Formula	Method	Remark	Result
KCl(100)/Ba2TiO4(001) interface, coincidence cell 2	r2SCAN+rVV10	-	W_sep 0.447 J/m^2; shortest nearest-neighbor distance across the interface 2.54 Å; interfacial dipole energy 1.28 eV
Im-3m W(110) on Pm-3m ZrRu(110)	r2SCAN+rVV10	-	W_sep 5.80 J/m^2; shortest nearest-neighbor distance across the interface 2.74 Å; Φ(W) − Φ(ZrRu) 0.498 eV
CaSe(100)/BaGeO3(001) interface	r2SCAN+rVV10	-	W_sep 0.572 J/m^2; shortest nearest-neighbor distance across the interface 2.32 Å; interfacial dipole energy 0.975 eV
P63/mmc Ti2AlN(0001) on P63mc AlN(0001)A, fit 3	r2SCAN+rVV10	this method failed a lab check: work of separation	W_sep 4.70 J/m^2
Cmc21 ZrGeTe4(010) on I-42d CuInS2(110)	r2SCAN+rVV10	-	W_sep 0.343 J/m^2; shortest nearest-neighbor distance across the interface 3.00 Å; interfacial dipole energy -0.563 eV
P63mc GaN(10-10) on Pmn21 Cu2HgSiS4(110)	r2SCAN+rVV10	-	W_sep 0.849 J/m^2; shortest nearest-neighbor distance across the interface 1.97 Å; interfacial dipole energy -0.315 eV
PdS2(001)/BaNb2O6(021) interface	r2SCAN+rVV10	-	W_sep 0.340 J/m^2; shortest nearest-neighbor distance across the interface 2.62 Å; interfacial dipole energy 0.331 eV
PtCoO2(0001)/Nb(100) interface, coincidence cell 3	r2SCAN+rVV10	-	W_sep 6.42 J/m^2; shortest nearest-neighbor distance across the interface 2.54 Å; Φ(PtCoO2) − Φ(Nb) 1.85 eV
Ca4Sb2O(001)/Ca4As2O(001) interface	r2SCAN+rVV10	-	W_sep 1.29 J/m^2; shortest nearest-neighbor distance across the interface 3.01 Å; interfacial dipole energy 0.603 eV
PtCoO2(0001)/BiTi8O7(010) interface	r2SCAN+rVV10	-	W_sep 4.99 J/m^2; shortest nearest-neighbor distance across the interface 2.38 Å; Φ(PtCoO2) − Φ(BiTi8O7) 2.21 eV
Sb2Se3(100)/MgSe(100) interface	r2SCAN+rVV10	-	W_sep 0.357 J/m^2; shortest nearest-neighbor distance across the interface 2.73 Å; interfacial dipole energy -0.00573 eV
F-43m CdS(110) on P-3m1 Ba3MgNb2O9(01-11), fit 3	r2SCAN+rVV10	-	W_sep 0.584 J/m^2; shortest nearest-neighbor distance across the interface 2.26 Å; interfacial dipole energy 1.21 eV
GaSb(110)/RbN3(100) interface, coincidence cell 2	r2SCAN+rVV10	-	W_sep 0.342 J/m^2; shortest nearest-neighbor distance across the interface 2.14 Å; interfacial dipole energy 1.97 eV
ZnTe(110)/BaZrO3(110) interface	r2SCAN+rVV10	-	W_sep 1.06 J/m^2; shortest nearest-neighbor distance across the interface 1.96 Å; interfacial dipole energy 1.54 eV
Au(111)/BAs(111)A interface, coincidence cell 3	r2SCAN+rVV10	this method failed a lab check: work of separation	W_sep 1.86 J/m^2
R-3c Al2O3(11-23) on F-43m BN(100)	r2SCAN+rVV10	-	W_sep 3.17 J/m^2; shortest nearest-neighbor distance across the interface 1.46 Å; interfacial dipole energy -1.95 eV